Calculations on Au_4/1T-SnS₂ (monolayer) (lowest flat-lying form) with r2SCAN+rVV10 yield a minimum Au-Au interatomic distance in the cluster of 2.60 angstrom, a min. distance to a surface sulfur atom of 2.44 angstrom, an overall charge state of the cluster from Bader charge analysis of 0.28 e, a net Hirshfeld spin moment of the cluster of 0.0 μ_B and a cluster adhesion energy referenced to the unrelaxed gas-phase cluster in its supported shape (positive means bound) of 2.77 eV.